Simulation summary

| Formula | Space group | System | Theory | Remark | Result |
|---|---|---|---|---|---|
| Ti2CN | I41/amd | vacancy-mediated migration of In, atomically ordered alloy, impurity substituting for titanium and paired with a vacant titanium site | PBEsol on r2SCAN geometries | the same calculation in r2SCAN missed its lab check; diffusion in real samples may be far faster | activation energy of diffusion with equilibrium vacancies (against bulk Ti) 10.25 eV |
| PtAl2 | Fm-3m | vacancy-mediated migration of Mn, Al-site species + V_Al pair, chemical-potential range cut off by elemental precipitation or spontaneous vacancies, stability against other compounds not imposed | PBEsol on r2SCAN geometries | the same calculation in r2SCAN missed its lab check; diffusion in real samples may be far faster | activation energy of diffusion with equilibrium vacancies (Pt-rich) 2.13 eV; activation energy of diffusion with equilibrium vacancies (Al-rich) 3.43 eV |
| IrSi | Pnma | vacancy-mediated migration of Hf, Ir-site species + V_Ir pair, cell setting b < a < c, chemical-potential range cut off by elemental precipitation or spontaneous vacancies, stability against other compounds not imposed | RPBE on r2SCAN geometries | the same calculation in r2SCAN missed its lab check; diffusion in real samples may be far faster | activation energy of diffusion with equilibrium vacancies (Ir-rich) 3.86 eV; activation energy of diffusion with equilibrium vacancies (Si-rich) 2.53 eV |
| TiN | Fm-3m | vacancy-mediated migration of Sb, Ti-site species + V_Ti pair, chemical-potential range cut off by elemental precipitation or spontaneous vacancies, stability against other compounds not imposed | optB86b-vdW on r2SCAN geometries | the same calculation in r2SCAN missed its lab check; diffusion in real samples may be far faster | activation energy of diffusion with equilibrium vacancies (Ti-rich) 5.87 eV; activation energy of diffusion with equilibrium vacancies (N-rich) 3.36 eV |
| ScAl | Pm-3m | vacancy-mediated migration of Y, Sc-site species + V_Sc pair, chemical-potential range cut off by elemental precipitation or spontaneous vacancies, stability against other compounds not imposed | RPBE on r2SCAN geometries | the same calculation in r2SCAN missed its lab check; the whole cell distorts, so it may depend on the cell's size; an upper bound; diffusion in real samples may be far faster | activation energy of diffusion with equilibrium vacancies (Sc-rich) 2.37 eV; activation energy of diffusion with equilibrium vacancies (Al-rich) 1.50 eV |
| TiSi2 | Cmcm | vacancy-mediated migration of Sc, Ti-site substitution plus Ti vacancy, a < c < b cell convention, element-rich limits at the elemental phases or spontaneous vacancy onset, ignoring other compounds | r2SCAN | this method missed its lab check; an upper bound; diffusion in real samples may be far faster | activation energy of diffusion with equilibrium vacancies (Ti-rich) 7.92 eV; activation energy of diffusion with equilibrium vacancies (Si-rich) 6.51 eV |
| TiB2 | P6/mmm | Mg migration by the vacancy mechanism, on Ti's site, paired with a vacancy of Ti, rich limits set by the pure elements or spontaneous vacancies, ignoring other compounds | optB86b-vdW on r2SCAN geometries | the same calculation in r2SCAN missed its lab check; may not be converged with the cell's size; diffusion in real samples may be far faster | activation energy of diffusion with equilibrium vacancies (Ti-rich) 11.06 eV; activation energy of diffusion with equilibrium vacancies (B-rich) 7.77 eV |
| OsAl | Pm-3m | vacancy-mediated migration of Mn, Al-site species + V_Al pair, chemical-potential range cut off by elemental precipitation or spontaneous vacancies, stability against other compounds not imposed | optB86b-vdW on r2SCAN geometries | the same calculation in r2SCAN missed its lab check; diffusion in real samples may be far faster | activation energy of diffusion with equilibrium vacancies (Os-rich) 6.86 eV; activation energy of diffusion with equilibrium vacancies (Al-rich) 7.60 eV |
| NbN | P-6m2 | vacancy-mediated migration of Na, Nb-site species + V_Nb pair, chemical-potential range cut off by elemental precipitation or spontaneous vacancies, stability against other compounds not imposed | optB86b-vdW on r2SCAN geometries | the same calculation in r2SCAN missed its lab check; a structure wasn't relaxed in its final electronic state; diffusion in real samples may be far faster | activation energy of diffusion with equilibrium vacancies (Nb-rich) 5.66 eV; activation energy of diffusion with equilibrium vacancies (N-rich) 2.98 eV |
| Ta2AlC | P63/mmc | vacancy-mediated migration of Mg, on the Al sublattice, in a pair with one Al vacancy | optB86b-vdW on r2SCAN geometries | the same calculation in r2SCAN missed its lab check; diffusion in real samples may be far faster | activation energy of diffusion with equilibrium vacancies (against bulk Al) 3.79 eV |
| Ti5Si3 | P63/mcm | vacancy-mediated migration of Nb, Ti-site species + V_Ti pair, chemical-potential range cut off by elemental precipitation or spontaneous vacancies, stability against other compounds not imposed | PBEsol on r2SCAN geometries | the same calculation in r2SCAN missed its lab check; diffusion in real samples may be far faster | activation energy of diffusion with equilibrium vacancies (Ti-rich) 6.05 eV; activation energy of diffusion with equilibrium vacancies (Si-rich) 4.71 eV |
| MoP | P-6m2 | Cd migration by the vacancy mechanism, on Mo's site, paired with a vacancy of Mo, rich limits set by the pure elements or spontaneous vacancies, ignoring other compounds | optB86b-vdW on r2SCAN geometries | the same calculation in r2SCAN missed its lab check; a structure wasn't relaxed in its final electronic state; a saddle isn't fully relaxed; diffusion in real samples may be far faster | activation energy of diffusion with equilibrium vacancies (Mo-rich) 5.86 eV; activation energy of diffusion with equilibrium vacancies (P-rich) 4.49 eV |
| NiSi2 | Fm-3m | V_Si migration, self-diffusion, rich conditions limited only by precipitation of the pure elements or spontaneous vacancies, not by secondary compounds | r2SCAN | this method missed its lab check; an upper bound; diffusion in real samples may be far faster | activation energy of diffusion with equilibrium vacancies (Ni-rich) 1.38 eV; activation energy of diffusion with equilibrium vacancies (Si-rich) 1.55 eV |
| HfB2 | P6/mmm | Mo migration by the vacancy mechanism, on Hf's site, paired with a vacancy of Hf, rich limits set by the pure elements or spontaneous vacancies, ignoring other compounds | PBEsol on r2SCAN geometries | the same calculation in r2SCAN missed its lab check; may not be converged with the cell's size; a lower path may be missing; diffusion in real samples may be far faster | activation energy of diffusion with equilibrium vacancies (Hf-rich) 11.44 eV; activation energy of diffusion with equilibrium vacancies (B-rich) 8.20 eV |
| W | Pm-3n | Sb migration by the vacancy mechanism, on W's site, paired with a vacancy of W | optB86b-vdW on r2SCAN geometries | the same calculation in r2SCAN missed its lab check on differences between solutes | activation energy of diffusion with equilibrium vacancies 5.88 eV; activation energy of diffusion at a fixed vacancy concentration 2.28 eV |
| Ru2Al3 | I4/mmm | vacancy-mediated migration of Zr, Al-site species + V_Al pair, chemical-potential range cut off by elemental precipitation or spontaneous vacancies, stability against other compounds not imposed | optB86b-vdW on r2SCAN geometries | the same calculation in r2SCAN missed its lab check; a lower, disordered structure isn't counted; an upper bound; diffusion in real samples may be far faster | activation energy of diffusion with equilibrium vacancies (Ru-rich) 3.16 eV; activation energy of diffusion with equilibrium vacancies (Al-rich) 4.28 eV |
| ZrB2 | P6/mmm | vacancy-mediated migration of Hf, Zr-site species + V_Zr pair, chemical-potential range cut off by elemental precipitation or spontaneous vacancies, stability against other compounds not imposed | r2SCAN | this method missed its lab check; may not be converged with the cell's size; diffusion in real samples may be far faster | activation energy of diffusion with equilibrium vacancies (Zr-rich) 11.41 eV; activation energy of diffusion with equilibrium vacancies (B-rich) 8.22 eV |
| ZrC | Fm-3m | vacancy-mediated migration of Sb, Zr-site species + V_Zr pair, chemical-potential range cut off by elemental precipitation or spontaneous vacancies, stability against other compounds not imposed | PBEsol on r2SCAN geometries | the same calculation in r2SCAN missed its lab check; a lower path may be missing; diffusion in real samples may be far faster | activation energy of diffusion with equilibrium vacancies (Zr-rich) 10.12 eV; activation energy of diffusion with equilibrium vacancies (C-rich) 9.15 eV |
| Ni2Al3 | P-3m1 | vacancy-mediated migration of Pt, Al-site species + V_Al pair, chemical-potential range cut off by elemental precipitation or spontaneous vacancies, stability against other compounds not imposed | optB86b-vdW on r2SCAN geometries | the same calculation in r2SCAN missed its lab check; an upper bound; diffusion in real samples may be far faster | activation energy of diffusion with equilibrium vacancies (Ni-rich) 2.82 eV; activation energy of diffusion with equilibrium vacancies (Al-rich) 3.85 eV |
| HfN | Fm-3m | vacancy-mediated migration of Cd, Hf-site species + V_Hf pair, chemical-potential range cut off by elemental precipitation or spontaneous vacancies, stability against other compounds not imposed | PBEsol on r2SCAN geometries | the same calculation in r2SCAN missed its lab check; diffusion in real samples may be far faster | activation energy of diffusion with equilibrium vacancies (Hf-rich) 6.23 eV; activation energy of diffusion with equilibrium vacancies (N-rich) 4.33 eV |
| RuTi | Pm-3m | vacancy-mediated migration of Zr, Zr_Ru + V_Ru start, lowest-energy pair with Zr on the Ti site, rich limits from the elemental phases or spontaneous vacancy formation, competing phases ignored | optB86b-vdW on r2SCAN geometries | the same calculation in r2SCAN missed its lab check; a structure wasn't relaxed in its final electronic state; may not be converged with the cell's size; an upper bound; diffusion in real samples may be far faster | activation energy of diffusion with equilibrium vacancies (Ru-rich) 6.53 eV; activation energy of diffusion with equilibrium vacancies (Ti-rich) 5.00 eV |
| TiSi | Pnma | vacancy-mediated migration of Cu, Ti-site substitution plus Ti vacancy, b < c < a cell convention, element-rich limits at the elemental phases or spontaneous vacancy onset, ignoring other compounds | RPBE on r2SCAN geometries | the same calculation in r2SCAN missed its lab check; diffusion in real samples may be far faster | activation energy of diffusion with equilibrium vacancies (Ti-rich) 5.78 eV; activation energy of diffusion with equilibrium vacancies (Si-rich) 4.30 eV |
| Nb2N | P-31m | vacancy-mediated migration of Au, Nb-site species + V_Nb pair, chemical-potential range cut off by elemental precipitation or spontaneous vacancies, stability against other compounds not imposed | optB86b-vdW on r2SCAN geometries | the same calculation in r2SCAN missed its lab check; diffusion in real samples may be far faster | activation energy of diffusion with equilibrium vacancies (Nb-rich) 5.93 eV; activation energy of diffusion with equilibrium vacancies (N-rich) 4.36 eV |
| WC | P-6m2 | vacancy-mediated migration of Cr, W-site species + V_W pair, chemical-potential range cut off by elemental precipitation or spontaneous vacancies, stability against other compounds not imposed | RPBE on r2SCAN geometries | the same calculation in r2SCAN missed its lab check; diffusion in real samples may be far faster | activation energy of diffusion with equilibrium vacancies (W-rich) 9.67 eV; activation energy of diffusion with equilibrium vacancies (C-rich) 9.27 eV |